Computed values

[transition-state theory on r2SCAN+rVV10] pristine Cu(111), reaction HfCl4 → HfCl3* + Cl* at a full inhibitor layer of 1,2-ethanedithiol (bound by ethanedithiol → C2H5S2* + ½ H2; 6.1 per nm²), less one molecule per cell,, 1.48 nm² periodic slab, gas held at 10 Pa (remark: not checked against measurements; a surface atom is drawn up, over an unknown barrier; an unconfirmed saddle; the reference layer relaxed to a lower form; with estimated vibrations): lg(A/s⁻¹) for the forward reaction of the adsorbed reactant, T = 250 °C = 13.1, log10 of the first-order rate constant for reaction of the adsorbed species, in s⁻¹, at 250 °C = -6.4